Computed values

* rhombohedral Al4CuNi2(11-20) surface (R-3m), film 10.1 angstroms in thickness: HISS (remark: doubtful: it includes the strain energy of another functional's geometry) surface energy 1.6 J/m²
* rock-salt GaTe (Fm-3m), (110) surface, 10.2 Å film: DFT (LDA) DOS within ~0.2 eV of EF 0.455 states/eV per atom
* monoclinic CuTa5 (C2/m): EAM (force field) (remark: doubtful: it relaxed to a cell whose proportions differ from the given one's by over 8%) bulk elastic modulus 152 GPa
* orthorhombic barium zincate (Pna21): DFT (r2SCAN) heat of formation -2.2 eV per atom
* rhombohedral Cu2Ge2Mg2Y(11-20) surface (R-3m), film 10.5 angstroms in thickness: hybrid DFT (HSE06) (remark: doubtful: it includes the strain energy of another functional's geometry) surface energy 1.1 J/m²
* TiNiAl2 (P4/mmm): DFT (r2SCAN) DOS within ~0.4 eV of EF 0.516 states/eV per atom
* TiRu3P2 (Pmc21), (010) surface, 13.6 Å film: DFT (LDA) (remark: doubtful: it includes the strain energy of another functional's geometry) surface energy 2.7 J/m²
* trigonal Se6Sn2Zr (P-31m), sheet, N = 2 layers: HSE06+D3 calculated Eg (direct) 1.243 eV
* hexagonal CsS2Sc(11-20) surface (P63/mmc), film 5.7 angstroms in thickness: hybrid DFT (HSE06) calculated band gap 2.6 eV
* melilite-type Be2GeO7Pr2(1 0 0) surface, film 3.8 angstroms in thickness: PBEsol+U+SOC (remark: not the ground state) magnetization M 0.3 μ_B/atom
* tetragonal Al5CoHf (P4/mmm), neutral vacant Co site, 28-atom simulation cell, with respect to the elemental phases: SCAN (remark: doubtful: it includes the strain energy of another functional's geometry) E_form 2.2 eV
* monoclinic Mo3Si4Zr2 (P21/c): MACE-MPA-0 (machine-learned potential) bulk elastic modulus 185 GPa